First-principles data

SrOsO$_{4}$ in Pbcm by HSE -> calculated minimum direct band gap 1.22 eV
LiTl$_{3}$Zr$_{2}$S$_{6}$ in C2/m by r²SCAN -> per-atom electron population of the occupied Tl(6s) states 1.8, occupied Tl 6s band center relative to the valence band maximum -4.87 eV, per-atom electron population of the occupied Tl(6p) states 0.9, per-atom electron population of the occupied Zr(4d) states 2.6, per-atom electron population of the occupied S(3p) states 4.7, occupied S 3p band center relative to the valence band maximum -2.79 eV
Li$_{4}$CuH$_{5}$ in R$\bar{3}$m by r²SCAN -> ⟨V$_{Bader}$⟩(Li) 3.3 Å^3, ⟨V$_{Bader}$⟩(Cu) 12.4 Å^3, ⟨V$_{Bader}$⟩(H) 10.3 Å^3
Sr$_{2}$ZnIn in Fm$\bar{3}$m by r²SCAN -> Sr–In nearest-neighbor distance 3.45 Å, Sr–Zn nearest-neighbor distance 3.45 Å
Cs$_{2}$BaPbBr$_{6}$ in P2$_{1}$/c by r²SCAN+rVV10 -> mean Bader effective charge Q$_{B}$ of Cs 0.85 e, mean Bader effective charge Q$_{B}$ of Ba 1.55 e, mean Bader effective charge Q$_{B}$ of Pb 1.22 e, mean Bader effective charge Q$_{B}$ of Br -0.75 e
Cs$_{2}$Li$_{2}$NpSe$_{4}$ in C2/m by r²SCAN+rVV10 shifted to the HSE06 gap -> calculated E$_{onset}$ − E$_{g}$ 0.13 eV, photon energy hν at the 10 per micron onset of direct absorption 2.79 eV, direct-transition absorption coefficient α(589 nm) 0.00 per μm, ideal PCE at 0.5 μm absorber thickness (direct transitions only) 15.3 %
triclinic FeVO4 in P-1 by r²SCAN+U shifted to the HSE06 gap -> static index of refraction (electronic only) 2.16, electronic contribution to the dielectric constant 4.66, real refractive index (589 nm) 2.26, birefringence in the long-wavelength limit 0.082, birefringence at 589 nm 0.090, constringence 15
MnPuCl$_{5}$ in C2/c by r²SCAN+U+rVV10 -> energy above the convex hull 125 meV/atom, density 3.74 g/cc, spin-orbit-corrected formation energy per atom -1.947 eV per atom
La$_{4}$Sb$_{2}$PS in P2/m by r²SCAN+rVV10 -> plasma energy 3.13 eV, rms band velocity at the Fermi level 6.28 ×10⁵ m/s, figure of merit ρ$_{0λ}$ 31.6 ×10⁻¹⁶ Ω m², smallest principal plasma frequency 3.08 eV, ħω_p (max) 3.18 eV, ρλ product along the best axis 30.6 ×10⁻¹⁶ Ω m²
Mn$_{2}$ScTaO$_{6}$ in P2$_{1}$/c by r²SCAN+U -> magnitude of the spin contribution to the manganese magnetic moment in the presence of SOC 4.19 μ_B
AgPSe$_{3}$F$_{6}$ in C2/m by r²SCAN+rVV10 -> per-atom electron population of the occupied F(2p) states 5.6, occupied F 2p band center relative to the valence band maximum -5.27 eV
Na17Ba14CaN6 in P-1 by r²SCAN -> cell volume per atom 41.3 Å³/atom